Relaxed structures from a DFT study of H at the coherent interface of Cu(111) with two sheets of h-BN

They can include metastable forms and reference structures, such as a clean host or a free molecule. Learned potentials proposed many of the starting structures, and made any amorphous part.

A slab (B24Cu84HN24), relaxed in r2SCAN+rVV10 with the first 36 atoms held:
133
Lattice="7.5523 4.3603 0 -7.5523 4.3603 0 0 0 31.69" pbc="T T F"
B -1.234 2.165 9.799
B 1.283 2.165 9.799
N -2.493 2.891 9.792
N 0.024 2.891 9.792
N 2.542 2.891 9.792
B -5.011 4.345 9.799
B -2.493 4.345 9.799
B 0.024 4.345 9.799
B 2.542 4.345 9.799
B 5.059 4.345 9.799
N -6.269 5.071 9.792
N -3.752 5.072 9.792
N -1.234 5.072 9.792
N 1.283 5.072 9.792
N 3.801 5.072 9.792
N 6.318 5.072 9.792
B -3.752 6.525 9.799
B -1.234 6.525 9.799
B 1.283 6.525 9.799
B 3.801 6.525 9.799
N -2.493 7.251 9.792
N 0.024 7.252 9.792
N 2.542 7.252 9.792
B 0.024 8.705 9.799
Cu -2.493 2.891 12.914
Cu 0.024 2.891 12.914
Cu 2.542 2.891 12.914
Cu -6.269 5.071 12.914
Cu -3.752 5.072 12.914
Cu -1.234 5.072 12.914
Cu 1.283 5.072 12.914
Cu 3.801 5.072 12.914
Cu 6.318 5.072 12.914
Cu -2.493 7.251 12.914
Cu 0.024 7.252 12.914
Cu 2.542 7.252 12.914
N -3.752 2.165 6.497
N -1.235 2.165 6.497
N 1.283 2.165 6.497
B -5.011 2.892 6.5
B -2.493 2.892 6.5
B 0.024 2.892 6.5
B 2.541 2.892 6.5
N -7.528 4.346 6.497
N -5.011 4.346 6.497
N -2.493 4.346 6.497
N 0.024 4.346 6.497
N 2.541 4.346 6.497
N 5.059 4.346 6.497
B -6.27 5.072 6.5
B -3.752 5.072 6.5
B -1.235 5.072 6.5
B 1.283 5.072 6.5
B 3.8 5.072 6.5
B 6.318 5.072 6.5
N -3.752 6.526 6.497
N -1.235 6.526 6.497
N 1.283 6.526 6.497
B -2.493 7.253 6.5
B 0.024 7.253 6.5
Cu -3.75 2.166 14.948
Cu 1.284 2.166 14.948
Cu -5.011 4.345 14.949
Cu -2.493 4.345 14.947
Cu 0.026 4.345 14.948
Cu 2.544 4.346 14.949
Cu 5.061 4.346 14.948
Cu -3.751 6.526 14.947
Cu -1.234 6.525 14.949
Cu 1.284 6.525 14.947
Cu 0.024 8.706 14.948
Cu -1.233 2.165 14.951
Cu -2.487 1.441 16.999
Cu 0.033 1.441 16.999
Cu -6.264 3.621 16.998
Cu -3.746 3.623 17
Cu -1.227 3.624 16.998
Cu 1.291 3.623 16.999
Cu 3.81 3.621 16.998
Cu -5.004 5.803 16.998
Cu -2.488 5.801 16.998
Cu 0.032 5.801 16.998
Cu 2.549 5.804 16.998
Cu -1.227 7.981 17
Cu -1.228 0.715 19.052
Cu -5.006 2.897 19.057
Cu -2.486 2.895 19.052
Cu 0.032 2.895 19.052
Cu 2.551 2.897 19.056
Cu -6.26 5.074 19.058
Cu -3.747 5.076 19.057
Cu -1.228 5.078 19.058
Cu 1.292 5.076 19.056
Cu 3.805 5.074 19.057
Cu -2.486 7.253 19.057
Cu 0.031 7.253 19.057
Cu -3.746 2.17 21.107
Cu -1.226 2.169 21.107
Cu 1.292 2.17 21.108
Cu -7.522 4.347 21.108
Cu -4.999 4.346 21.124
Cu -2.488 4.348 21.108
Cu 0.034 4.349 21.108
Cu 2.545 4.346 21.125
Cu 5.067 4.347 21.107
Cu -3.744 6.528 21.116
Cu -1.227 6.534 21.124
Cu 1.29 6.53 21.116
Cu -2.481 1.444 23.153
Cu 0.037 1.445 23.155
Cu -6.258 3.625 23.162
Cu -3.722 3.615 23.187
Cu -1.222 3.625 23.155
Cu 1.278 3.615 23.186
Cu 3.815 3.625 23.16
Cu -4.999 5.806 23.161
Cu -2.481 5.804 23.162
Cu 0.037 5.804 23.161
Cu 2.556 5.807 23.159
Cu -1.222 8.005 23.187
Cu -4.996 2.893 25.199
Cu 2.552 2.894 25.197
Cu -6.238 5.068 25.19
Cu -3.733 5.079 25.2
Cu -1.222 5.1 25.19
Cu 1.291 5.079 25.197
Cu 3.795 5.068 25.187
Cu -2.484 7.263 25.199
Cu 0.041 7.263 25.2
Cu -1.222 0.723 25.25
Cu -2.476 2.896 25.25
Cu 0.034 2.897 25.253
H -1.221 2.172 26.197

A slab (B24Cu84HN24), relaxed in r2SCAN+rVV10 with the first 36 atoms held:
133
Lattice="7.5523 4.3603 0 -7.5523 4.3603 0 0 0 31.69" pbc="T T F"
B -1.234 2.165 9.799
B 1.283 2.165 9.799
N -2.493 2.891 9.792
N 0.024 2.891 9.792
N 2.542 2.891 9.792
B -5.011 4.345 9.799
B -2.493 4.345 9.799
B 0.024 4.345 9.799
B 2.542 4.345 9.799
B 5.059 4.345 9.799
N -6.269 5.071 9.792
N -3.752 5.072 9.792
N -1.234 5.072 9.792
N 1.283 5.072 9.792
N 3.801 5.072 9.792
N 6.318 5.072 9.792
B -3.752 6.525 9.799
B -1.234 6.525 9.799
B 1.283 6.525 9.799
B 3.801 6.525 9.799
N -2.493 7.251 9.792
N 0.024 7.252 9.792
N 2.542 7.252 9.792
B 0.024 8.705 9.799
Cu -2.493 2.891 12.914
Cu 0.024 2.891 12.914
Cu 2.542 2.891 12.914
Cu -6.269 5.071 12.914
Cu -3.752 5.072 12.914
Cu -1.234 5.072 12.914
Cu 1.283 5.072 12.914
Cu 3.801 5.072 12.914
Cu 6.318 5.072 12.914
Cu -2.493 7.251 12.914
Cu 0.024 7.252 12.914
Cu 2.542 7.252 12.914
N -1.235 2.164 6.498
N 1.282 2.164 6.498
B -2.494 2.891 6.5
B 0.024 2.891 6.5
B 2.541 2.891 6.5
N -5.011 4.344 6.498
N -2.494 4.344 6.498
N 0.024 4.344 6.498
N 2.541 4.344 6.498
N 5.059 4.344 6.498
B -6.27 5.071 6.5
B -3.753 5.071 6.5
B -1.235 5.071 6.5
B 1.282 5.071 6.5
B 3.8 5.071 6.5
B 6.317 5.071 6.5
N -3.753 6.525 6.498
N -1.235 6.525 6.498
N 1.282 6.525 6.498
N 3.8 6.525 6.498
B -2.494 7.251 6.5
B 0.024 7.251 6.5
B 2.541 7.251 6.5
N 0.024 8.705 6.498
Cu -1.235 2.165 14.949
Cu 1.284 2.165 14.948
Cu -5.011 4.345 14.947
Cu -2.494 4.345 14.947
Cu 0.024 4.344 14.947
Cu 2.543 4.346 14.947
Cu 5.06 4.345 14.947
Cu -3.751 6.526 14.948
Cu -1.234 6.525 14.947
Cu 1.283 6.525 14.947
Cu 3.8 6.526 14.947
Cu 0.024 8.705 14.948
Cu -2.489 1.441 16.998
Cu 0.03 1.441 16.996
Cu -6.263 3.62 16.998
Cu -3.748 3.622 16.998
Cu -1.229 3.623 16.998
Cu 1.289 3.623 16.998
Cu 3.807 3.622 16.998
Cu -5.004 5.801 16.998
Cu -2.487 5.801 16.998
Cu 0.03 5.8 16.998
Cu 2.547 5.803 16.998
Cu -1.23 7.981 16.998
Cu -1.231 0.714 19.051
Cu -5.005 2.893 19.058
Cu -2.491 2.895 19.051
Cu 0.029 2.894 19.052
Cu 2.548 2.895 19.052
Cu -6.264 5.074 19.052
Cu -3.746 5.074 19.058
Cu -1.23 5.076 19.058
Cu 1.288 5.076 19.058
Cu 3.804 5.074 19.057
Cu -2.49 7.254 19.057
Cu 0.029 7.252 19.051
Cu -3.745 2.166 21.116
Cu -1.233 2.169 21.103
Cu 1.291 2.169 21.103
Cu -7.524 4.344 21.103
Cu -5.006 4.348 21.113
Cu -2.486 4.345 21.116
Cu 0.029 4.347 21.113
Cu 2.544 4.345 21.117
Cu 5.063 4.347 21.113
Cu -3.751 6.527 21.117
Cu -1.229 6.531 21.116
Cu 1.287 6.531 21.116
Cu 0.033 1.443 23.129
Cu -2.472 1.441 23.175
Cu -6.264 3.634 23.176
Cu -3.743 3.623 23.16
Cu -1.218 3.615 23.176
Cu 1.285 3.614 23.175
Cu 3.809 3.623 23.159
Cu -5.013 5.802 23.175
Cu -2.483 5.803 23.155
Cu 0.033 5.804 23.16
Cu 2.551 5.804 23.155
Cu -1.221 7.995 23.175
Cu -1.217 0.721 25.249
Cu -5.007 2.897 25.196
Cu -2.506 2.909 25.197
Cu 0.033 2.887 25.247
Cu 2.572 2.909 25.196
Cu -6.269 5.082 25.247
Cu -3.747 5.08 25.194
Cu -1.228 5.072 25.196
Cu 1.293 5.072 25.194
Cu 3.813 5.08 25.193
Cu 0.033 7.233 25.197
Cu -2.479 7.259 25.193
H 0.034 1.444 26.206

A slab (B24Cu84HN24), relaxed in r2SCAN+rVV10 with the first 36 atoms held:
133
Lattice="7.5523 4.3603 0 -7.5523 4.3603 0 0 0 31.69" pbc="T T F"
B -1.234 2.165 9.799
B 1.283 2.165 9.799
N -2.493 2.891 9.792
N 0.024 2.891 9.792
N 2.542 2.891 9.792
B -5.011 4.345 9.799
B -2.493 4.345 9.799
B 0.024 4.345 9.799
B 2.542 4.345 9.799
B 5.059 4.345 9.799
N -6.269 5.071 9.792
N -3.752 5.072 9.792
N -1.234 5.072 9.792
N 1.283 5.072 9.792
N 3.801 5.072 9.792
N 6.318 5.072 9.792
B -3.752 6.525 9.799
B -1.234 6.525 9.799
B 1.283 6.525 9.799
B 3.801 6.525 9.799
N -2.493 7.251 9.792
N 0.024 7.252 9.792
N 2.542 7.252 9.792
B 0.024 8.705 9.799
Cu -2.493 2.891 12.914
Cu 0.024 2.891 12.914
Cu 2.542 2.891 12.914
Cu -6.269 5.071 12.914
Cu -3.752 5.072 12.914
Cu -1.234 5.072 12.914
Cu 1.283 5.072 12.914
Cu 3.801 5.072 12.914
Cu 6.318 5.072 12.914
Cu -2.493 7.251 12.914
Cu 0.024 7.252 12.914
Cu 2.542 7.252 12.914
H 1.288 2.178 5.103
N 1.288 2.178 6.175
B -1.232 0.723 6.529
N -3.747 2.178 6.547
N -1.23 2.18 6.527
B -0.014 2.93 6.512
B 2.59 2.93 6.512
N -7.522 4.356 6.527
N -5.006 4.356 6.527
N -2.49 4.36 6.535
N 0.027 4.358 6.527
N 2.549 4.358 6.527
N 5.067 4.359 6.536
B -6.264 5.035 6.512
B -3.744 5.083 6.529
B 1.288 5.088 6.529
N -3.745 6.54 6.527
N -1.229 6.538 6.547
N 1.288 6.536 6.535
B -5.005 2.896 6.556
B -2.495 2.908 6.556
B -1.236 5.09 6.556
B 3.813 5.09 6.556
B -2.48 7.269 6.556
B 0.029 7.257 6.556
Cu -1.234 2.165 14.953
Cu 1.283 2.165 14.953
Cu -7.527 4.345 14.952
Cu -5.01 4.345 14.952
Cu -2.493 4.345 14.952
Cu 0.025 4.345 14.952
Cu 2.542 4.345 14.952
Cu 5.06 4.345 14.952
Cu -3.752 6.525 14.953
Cu -1.234 6.525 14.952
Cu 1.283 6.525 14.952
Cu 3.801 6.525 14.952
Cu -2.487 1.441 17.003
Cu 0.03 1.441 17.004
Cu -6.263 3.622 17.003
Cu -3.746 3.622 17.003
Cu -1.228 3.622 17.003
Cu 1.289 3.622 17.004
Cu 3.807 3.622 17.003
Cu -5.005 5.802 17.004
Cu -2.487 5.802 17.003
Cu 0.03 5.802 17.003
Cu 2.548 5.802 17.003
Cu -1.228 7.982 17.003
Cu -1.23 0.714 19.061
Cu -5.006 2.894 19.06
Cu -2.489 2.894 19.06
Cu 0.029 2.894 19.061
Cu 2.546 2.894 19.061
Cu -6.265 5.074 19.061
Cu -3.747 5.074 19.061
Cu -1.23 5.074 19.06
Cu 1.287 5.074 19.061
Cu 3.805 5.074 19.06
Cu -2.489 7.254 19.06
Cu 0.029 7.254 19.06
Cu -3.747 2.168 21.118
Cu -1.229 2.168 21.118
Cu 1.288 2.168 21.118
Cu -7.523 4.348 21.118
Cu -5.005 4.348 21.118
Cu -2.488 4.348 21.118
Cu 0.03 4.348 21.118
Cu 2.547 4.348 21.118
Cu 5.064 4.348 21.118
Cu -3.746 6.528 21.118
Cu -1.229 6.528 21.118
Cu 1.288 6.528 21.118
Cu -2.483 1.444 23.169
Cu 0.035 1.444 23.169
Cu -6.259 3.624 23.169
Cu -3.741 3.624 23.169
Cu -1.224 3.624 23.169
Cu 1.294 3.624 23.169
Cu 3.811 3.624 23.169
Cu -5 5.804 23.169
Cu -2.483 5.804 23.169
Cu 0.035 5.804 23.169
Cu 2.552 5.804 23.169
Cu -1.224 7.984 23.169
Cu -1.225 0.717 25.208
Cu -5.001 2.897 25.208
Cu -2.483 2.897 25.208
Cu 0.034 2.897 25.208
Cu 2.552 2.897 25.208
Cu -6.259 5.077 25.208
Cu -3.742 5.077 25.208
Cu -1.224 5.077 25.208
Cu 1.293 5.077 25.208
Cu 3.81 5.077 25.208
Cu -2.483 7.257 25.208
Cu 0.034 7.257 25.208

A slab (B24Cu84HN24), relaxed in r2SCAN+rVV10 with the first 36 atoms held:
133
Lattice="7.5523 4.3603 0 -7.5523 4.3603 0 0 0 31.69" pbc="T T F"
B -1.234 2.165 9.799
B 1.283 2.165 9.799
N -2.493 2.891 9.792
N 0.024 2.891 9.792
N 2.542 2.891 9.792
B -5.011 4.345 9.799
B -2.493 4.345 9.799
B 0.024 4.345 9.799
B 2.542 4.345 9.799
B 5.059 4.345 9.799
N -6.269 5.071 9.792
N -3.752 5.072 9.792
N -1.234 5.072 9.792
N 1.283 5.072 9.792
N 3.801 5.072 9.792
N 6.318 5.072 9.792
B -3.752 6.525 9.799
B -1.234 6.525 9.799
B 1.283 6.525 9.799
B 3.801 6.525 9.799
N -2.493 7.251 9.792
N 0.024 7.252 9.792
N 2.542 7.252 9.792
B 0.024 8.705 9.799
Cu -2.493 2.891 12.914
Cu 0.024 2.891 12.914
Cu 2.542 2.891 12.914
Cu -6.269 5.071 12.914
Cu -3.752 5.072 12.914
Cu -1.234 5.072 12.914
Cu 1.283 5.072 12.914
Cu 3.801 5.072 12.914
Cu 6.318 5.072 12.914
Cu -2.493 7.251 12.914
Cu 0.024 7.252 12.914
Cu 2.542 7.252 12.914
H -2.498 2.903 4.894
B -2.498 2.903 6.179
B -1.232 0.728 6.542
N -1.219 2.165 6.52
B 0.019 2.894 6.542
N -5.011 4.354 6.539
N -2.498 4.38 6.52
N 0.015 4.354 6.539
N 5.054 4.362 6.539
B -3.749 5.088 6.542
B -1.248 5.088 6.542
B 3.787 5.088 6.542
N 3.775 6.525 6.52
B 2.536 7.254 6.542
N 1.284 2.173 6.576
B 2.537 2.903 6.574
N -7.527 4.353 6.577
N 2.53 4.353 6.576
B -6.268 5.08 6.558
B 1.271 5.08 6.558
N -3.757 6.544 6.576
N -1.24 6.544 6.577
N 1.271 6.533 6.577
B -2.498 7.271 6.558
B 0.019 7.264 6.574
Cu -1.235 2.165 14.945
Cu 1.283 2.165 14.945
Cu -5.011 4.345 14.945
Cu -2.493 4.345 14.945
Cu 0.024 4.345 14.945
Cu 2.542 4.345 14.944
Cu 5.059 4.345 14.945
Cu -3.752 6.525 14.945
Cu -1.235 6.525 14.945
Cu 1.283 6.525 14.945
Cu 3.8 6.525 14.945
Cu 0.024 8.705 14.945
Cu -2.488 1.441 16.995
Cu 0.029 1.441 16.995
Cu -6.264 3.621 16.995
Cu -3.747 3.621 16.995
Cu -1.229 3.621 16.995
Cu 1.288 3.621 16.995
Cu 3.806 3.621 16.995
Cu -5.005 5.801 16.995
Cu -2.488 5.801 16.995
Cu 0.029 5.801 16.995
Cu 2.547 5.801 16.995
Cu -1.229 7.982 16.995
Cu -1.231 0.713 19.052
Cu -5.007 2.893 19.052
Cu -2.49 2.894 19.052
Cu 0.028 2.893 19.052
Cu 2.545 2.893 19.052
Cu -6.266 5.074 19.052
Cu -3.748 5.074 19.052
Cu -1.231 5.074 19.052
Cu 1.286 5.074 19.052
Cu 3.804 5.074 19.052
Cu -2.49 7.254 19.052
Cu 0.028 7.254 19.052
Cu -3.749 2.167 21.109
Cu -1.231 2.167 21.109
Cu 1.286 2.167 21.109
Cu -7.525 4.347 21.109
Cu -5.007 4.347 21.109
Cu -2.49 4.347 21.109
Cu 0.028 4.347 21.109
Cu 2.545 4.347 21.109
Cu 5.063 4.347 21.109
Cu -3.749 6.527 21.109
Cu -1.231 6.527 21.109
Cu 1.286 6.527 21.109
Cu -2.485 1.443 23.16
Cu 0.033 1.443 23.16
Cu -6.261 3.623 23.16
Cu -3.743 3.623 23.16
Cu -1.226 3.623 23.16
Cu 1.292 3.623 23.16
Cu 3.809 3.623 23.16
Cu -5.002 5.803 23.16
Cu -2.485 5.803 23.16
Cu 0.033 5.803 23.16
Cu 2.55 5.803 23.16
Cu -1.226 7.984 23.16
Cu -1.227 0.716 25.198
Cu -5.003 2.896 25.198
Cu -2.485 2.896 25.198
Cu 0.032 2.896 25.198
Cu 2.55 2.896 25.198
Cu -6.261 5.076 25.198
Cu -3.744 5.076 25.198
Cu -1.226 5.076 25.198
Cu 1.291 5.076 25.198
Cu 3.808 5.076 25.198
Cu -2.485 7.257 25.198
Cu 0.032 7.257 25.198

A slab (B24Cu83HN24), relaxed in r2SCAN+rVV10 with the first 36 atoms held:
132
Lattice="7.5523 4.3603 0 -7.5523 4.3603 0 0 0 31.69" pbc="T T F"
B -1.234 2.165 9.799
B 1.283 2.165 9.799
N -2.493 2.891 9.792
N 0.024 2.891 9.792
N 2.542 2.891 9.792
B -5.011 4.345 9.799
B -2.493 4.345 9.799
B 0.024 4.345 9.799
B 2.542 4.345 9.799
B 5.059 4.345 9.799
N -6.269 5.071 9.792
N -3.752 5.072 9.792
N -1.234 5.072 9.792
N 1.283 5.072 9.792
N 3.801 5.072 9.792
N 6.318 5.072 9.792
B -3.752 6.525 9.799
B -1.234 6.525 9.799
B 1.283 6.525 9.799
B 3.801 6.525 9.799
N -2.493 7.251 9.792
N 0.024 7.252 9.792
N 2.542 7.252 9.792
B 0.024 8.705 9.799
Cu -2.493 2.891 12.914
Cu 0.024 2.891 12.914
Cu 2.542 2.891 12.914
Cu -6.269 5.071 12.914
Cu -3.752 5.072 12.914
Cu -1.234 5.072 12.914
Cu 1.283 5.072 12.914
Cu 3.801 5.072 12.914
Cu 6.318 5.072 12.914
Cu -2.493 7.251 12.914
Cu 0.024 7.252 12.914
Cu 2.542 7.252 12.914
N -1.235 2.165 6.499
N 1.283 2.165 6.499
B -2.494 2.892 6.501
B 0.024 2.892 6.502
B 2.541 2.892 6.501
N -5.011 4.345 6.499
N -2.494 4.345 6.499
N 0.024 4.345 6.499
N 2.541 4.345 6.499
N 5.059 4.345 6.499
B -6.27 5.072 6.501
B -3.752 5.072 6.501
B -1.235 5.072 6.501
B 1.282 5.072 6.502
B 3.8 5.072 6.501
B 6.317 5.072 6.502
N -3.752 6.525 6.499
N -1.235 6.525 6.499
N 1.282 6.525 6.499
N 3.8 6.525 6.499
B -2.494 7.252 6.501
B 0.024 7.252 6.501
B 2.541 7.252 6.501
N 0.024 8.706 6.499
Cu -1.234 2.164 14.947
Cu 1.283 2.164 14.948
Cu -5.011 4.345 14.949
Cu -2.492 4.345 14.948
Cu 0.025 4.345 14.947
Cu 2.541 4.344 14.947
Cu 5.058 4.343 14.947
Cu -3.753 6.523 14.948
Cu -1.234 6.525 14.947
Cu 1.284 6.526 14.947
Cu 3.801 6.524 14.948
Cu 0.024 8.705 14.947
Cu -2.487 1.438 16.997
Cu 0.029 1.441 17.001
Cu -6.265 3.621 17
Cu -3.746 3.62 16.996
Cu -1.226 3.62 16.997
Cu 1.288 3.62 16.998
Cu 3.805 3.619 16.997
Cu -5.006 5.801 17
Cu -2.487 5.801 16.997
Cu 0.03 5.802 16.996
Cu 2.547 5.801 16.997
Cu -1.229 7.982 16.998
Cu -2.485 2.891 19.049
Cu -1.227 5.075 19.049
Cu 3.806 5.07 19.048
Cu -1.229 0.71 19.06
Cu -5.005 2.893 19.052
Cu 0.031 2.893 19.06
Cu 2.544 2.893 19.057
Cu -6.267 5.074 19.057
Cu -3.747 5.072 19.052
Cu 1.286 5.074 19.052
Cu -2.491 7.254 19.054
Cu 0.027 7.255 19.057
Cu -3.742 2.163 21.097
Cu -1.221 2.162 21.117
Cu 1.29 2.162 21.122
Cu -7.518 4.348 21.122
Cu -5.009 4.349 21.108
Cu -2.481 4.345 21.097
Cu 0.029 4.348 21.114
Cu 5.064 4.346 21.114
Cu 2.545 4.352 21.108
Cu -3.752 6.524 21.108
Cu -1.234 6.526 21.11
Cu 1.288 6.533 21.108
Cu -3.75 3.625 23.121
Cu 3.807 3.617 23.145
Cu 0.036 5.805 23.145
Cu 0.06 1.426 23.2
Cu -2.485 1.454 23.166
Cu -6.249 3.641 23.201
Cu -1.237 3.617 23.164
Cu 1.292 3.611 23.15
Cu -5.013 5.783 23.2
Cu -2.495 5.795 23.159
Cu 2.552 5.815 23.159
Cu -1.217 7.989 23.152
Cu -4.983 2.881 25.206
Cu -2.494 2.9 25.246
Cu 0.02 2.913 25.162
Cu 2.552 2.901 25.16
Cu 3.809 5.046 25.192
Cu -3.725 5.065 25.204
Cu -1.203 5.088 25.191
Cu 1.297 5.078 25.182
Cu 6.305 5.075 25.166
Cu -2.485 7.248 25.184
Cu 0.027 7.247 25.159
H -3.792 3.651 26.179
